Simulation summary

compound & symmetry & system & theory & remark & result \\
\hline
MnCoPt$_6$ & No. 99 & - & HSE & - & electronic DOS in a window of about ±0.4 eV centered on the Fermi energy 0.516 states/eV per atom; largest on-site spin moment 4.309 Bohr magnetons \\
CoPt2Ni3GeSi5 & Pmm2 & - & GGA-PBEsol & - & electronic DOS in a window of about ±0.4 eV centered on the Fermi energy 0.317 states/eV per atom \\
Co$_3$Ga$_2$Al & No. 139 & - & r²SCAN & - & electronic DOS in a window of about ±0.4 eV centered on the Fermi energy 0.547 states/eV per atom \\
MgZrCoRh & No. 111 & - & GGA-PBEsol & - & electronic DOS in a window of about ±0.4 eV centered on the Fermi energy 0.410 states/eV per atom; Hill shear modulus 64.39 GPa; aggregate Young's modulus Y (VRH) 168.8 GPa; C$_{11}$ 217.8 GPa; C$_{12}$ 136.6 GPa; C$_{13}$ 98.11 GPa \\
Ag12Sn3Au & Fmm2 & - & GGA-PBEsol & doubtful: the average over energy may be far from the value at the Fermi level itself, and can even change the other way & electronic DOS in a window of about ±0.4 eV centered on the Fermi energy 0.291 states/eV per atom \\
Cd3Y4Fe2 & P2/m & no spin & AM05 & - & electronic DOS in a window of about ±0.4 eV centered on the Fermi energy 1.017 states/eV per atom \\
Pd2CuSn & Pmmm & at 4 GPa & r²SCAN & - & electronic DOS in a window of about ±0.4 eV centered on the Fermi energy 0.433 states/eV per atom; enthalpy with the P4/mmm phase taken as zero 28.89 meV/atom \\
HfZrV$_4$Mo$_2$C$_6$ & No. 6 & - & GGA-PBEsol & - & electronic DOS in a window of about ±0.4 eV centered on the Fermi energy 0.617 states/eV per atom \\
TiNb11 & Cmmm & -3% uniaxial strain along [100], other dimensions held & r²SCAN & - & electronic DOS in a window of about ±0.4 eV centered on the Fermi energy 1.361 states/eV per atom \\
MoW$_3$Te$_8$ & No. 6 & - & BEEF-vdW & - & electronic DOS in a window of about ±0.4 eV centered on the Fermi energy 0.282 states/eV per atom \\
Nb4CoPt3Al4 & Pm & -0.8% uniaxial strain along [010] & r²SCAN & - & electronic DOS in a window of about ±0.4 eV centered on the Fermi energy 0.554 states/eV per atom; strain energy 0.254 meV/atom; uniaxial stress (tension positive) -0.721 GPa \\
Ag3Mn3VS8 & R-3m & +1.5% biaxial strain in the (0001) plane & r²SCAN & - & electronic DOS in a window of about ±0.4 eV centered on the Fermi energy 0.326 states/eV per atom; electron spin polarization in an energy window around E$_F$ 98.42 %; largest on-site spin moment 3.735 Bohr magnetons \\